{"compound": "BCa2ClN2", "space_group": "Pnma, No. 62", "system": "(001) surface plane, film thickness 13.4 Å", "method": "PET-OMat-S (machine-learned potential)", "specific surface energy [J m-2]": 1.5}
{"compound": "MgY3N", "space_group": "Pm-3m", "system": "neutral Mg-on-Y antisite, 40-atom cell", "method": "vdW-DF3-opt2", "DOS within ~0.4 eV of E_F [states/eV per atom]": 0.837}
{"compound": "AgScTe2", "space_group": "R3m, No. 160", "system": "(11-20) surface plane, film thickness 8.4 Å", "method": "DFT-LDA", "computed smallest direct gap [eV]": 1.026}
{"compound": "BPt2Rh", "space_group": "Pmmn, No. 59", "system": "(100) surface plane, film thickness 8.3 Å", "method": "WC", "remark": "doubtful: the cells may differ in a second way, such as a distortion that only some of them made, so their differences needn't come from the stated change", "DOS within ~0.2 eV of E_F [states/eV per atom]": 0.813}
{"compound": "Pt2Se3Te3Ti", "space_group": "P3m1, No. 156", "system": "substitutional Bi on the Te site (BiTe) (site 3 of 3), 1-in-12 replacement", "method": "optPBE-vdW", "DOS within ~0.4 eV of E_F [states/eV per atom]": 0.508, "spin polarization around the Fermi energy [%]": 20.38, "net spin magnetic moment per cell [μB]": 1.311, "highest spin moment of any atom [μB]": 0.320}
{"compound": "Zr3O", "space_group": "P6322", "system": "F substituting for O, 1 in 6", "method": "DFT-LDA", "remark": "doubtful: it includes the strain energy of another functional's geometry", "substitution energy E_sub [eV]": 2.1}
{"compound": "Ge2Te2TiZr", "space_group": "P4mm, No. 99", "method": "DFT (PBEsol)", "lattice constant a [Å]": 3.788, "c [Å]": 8.338}
{"compound": "CuGaHfPd", "space_group": "F-43m, No. 216", "system": "(110) surface plane, film thickness 8.8 Å", "method": "r²SCAN+SOC", "DOS within ~0.2 eV of E_F [states/eV per atom]": 0.569}